## aqueous [Hg(C2H8N2)(H2O)3]²⁺, distorted square pyramidal, singlet, ligand bound by 2 amine N; ligand, in any protonation state: ethylenediamine
ωB97M-V/SMD//B3LYP-D4 with no outer waters results
lowest Wiberg bond order from Hg to the ligand's amine N: 0.24
highest Wiberg bond order from Hg to the ligand's amine N: 0.25
smallest WBI between Hg and a coordinated water molecule: 0.06
largest Wiberg index between mercury and any aqua ligand: 0.18